Calculated properties

Tl4VF7 (C2/m) was studied in r2SCAN+U, where its mean atoms-in-molecules (AIM) charge on Tl equals 0.84 e, its mean atoms-in-molecules (AIM) charge on V equals 2.11 e and its mean atoms-in-molecules (AIM) charge on F equals -0.78 e.
ScZr2ZnO (P4/mmm) was studied in r2SCAN, where its mean atoms-in-molecules (AIM) charge on Sc equals 1.31 e, its mean atoms-in-molecules (AIM) charge on Zr equals 0.93 e, its mean atoms-in-molecules (AIM) charge on Zn equals -1.58 e and its mean atoms-in-molecules (AIM) charge on O equals -1.61 e.
YV6Ge6 (Immm) was studied in r2SCAN, where its mean atoms-in-molecules (AIM) charge on Y equals 1.60 e, its mean atoms-in-molecules (AIM) charge on V equals 0.67 e and its mean atoms-in-molecules (AIM) charge on Ge equals -0.93 e.
Na2CaHfH8 (I-4) was studied in r2SCAN, where its mean atoms-in-molecules (AIM) charge on Na equals 0.85 e, its mean atoms-in-molecules (AIM) charge on Ca equals 1.52 e, its mean atoms-in-molecules (AIM) charge on Hf equals 2.13 e and its mean atoms-in-molecules (AIM) charge on H equals -0.67 e.
Ca8Al2Bi (Immm) was studied in r2SCAN, where its mean atoms-in-molecules (AIM) charge on Ca equals 1.11 e, its mean atoms-in-molecules (AIM) charge on Al equals -3.25 e and its mean atoms-in-molecules (AIM) charge on Bi equals -2.41 e.
Ac3Cu2CmO8 (P4mm) was studied in r2SCAN+U, where its mean atoms-in-molecules (AIM) charge on Cu equals 0.99 e, its mean atoms-in-molecules (AIM) charge on Ac equals 2.23 e, its Bader partial charge averaged over Cm sites equals 2.13 e and its mean atoms-in-molecules (AIM) charge on O equals -1.35 e.
Fr2Cr3Se6 (C2/m) was studied in r2SCAN+rVV10, where its mean atoms-in-molecules (AIM) charge on Fr equals 0.79 e, its mean atoms-in-molecules (AIM) charge on Cr equals 1.26 e and its mean atoms-in-molecules (AIM) charge on Se equals -0.89 e.
Within r2SCAN, Sc11Zn4Al9 (Cmmm) is found to have a mean atoms-in-molecules (AIM) charge on Sc of 1.35 e, a mean atoms-in-molecules (AIM) charge on Zn of -1.59 e and a mean atoms-in-molecules (AIM) charge on Al of -0.94 e.
La4IrTe2Se (P2/m) was studied in r2SCAN+rVV10, where its mean atoms-in-molecules (AIM) charge on La equals 1.54 e, its mean atoms-in-molecules (AIM) charge on Ir equals -2.11 e, its mean atoms-in-molecules (AIM) charge on Te equals -1.31 e and its mean atoms-in-molecules (AIM) charge on Se equals -1.43 e.
Within r2SCAN+rVV10, Ba2In3PaTe6 (C2/m) is found to have a mean atoms-in-molecules (AIM) charge on Ba of 1.40 e, a mean atoms-in-molecules (AIM) charge on In of 0.53 e, a mean atoms-in-molecules (AIM) charge on Pa of 1.86 e and a mean atoms-in-molecules (AIM) charge on Te of -1.04 e.
Fr2Sn(NH2)6 (P-3) was studied in r2SCAN, where its mean atoms-in-molecules (AIM) charge on Fr equals 0.87 e, its mean atoms-in-molecules (AIM) charge on Sn equals 2.29 e, its mean atoms-in-molecules (AIM) charge on N equals -1.29 e and its mean atoms-in-molecules (AIM) charge on H equals 0.31 e.
AgNbO(SeO3)2 (Cmcm) was studied in r2SCAN+rVV10, where its mean atoms-in-molecules (AIM) charge on Ag equals 0.75 e, its mean atoms-in-molecules (AIM) charge on Nb equals 2.92 e, its mean atoms-in-molecules (AIM) charge on Se equals 2.15 e and its mean atoms-in-molecules (AIM) charge on O equals -1.14 e.
Ca2Pd2Hg (Immm) was studied in r2SCAN, where its mean atoms-in-molecules (AIM) charge on Ca equals 1.37 e, its mean atoms-in-molecules (AIM) charge on Pd equals -1.05 e and its mean atoms-in-molecules (AIM) charge on Hg equals -0.65 e.
GdYCBr2 (P3m1) was studied in r2SCAN+rVV10, where its mean atoms-in-molecules (AIM) charge on Gd equals 1.77 e, its mean atoms-in-molecules (AIM) charge on Y equals 1.90 e, its mean atoms-in-molecules (AIM) charge on C equals -2.23 e and its mean atoms-in-molecules (AIM) charge on Br equals -0.72 e.
LaNiAuGe2 (I-4m2) was studied in r2SCAN, where its mean atoms-in-molecules (AIM) charge on La equals 1.58 e, its mean atoms-in-molecules (AIM) charge on Ni equals -0.18 e, its mean atoms-in-molecules (AIM) charge on Au equals -0.85 e and its mean atoms-in-molecules (AIM) charge on Ge equals -0.27 e.
Within r2SCAN, MgRh2Ge (Fm-3m) is found to have a mean atoms-in-molecules (AIM) charge on Mg of 1.62 e, a mean atoms-in-molecules (AIM) charge on Rh of -0.91 e and a mean atoms-in-molecules (AIM) charge on Ge of 0.21 e.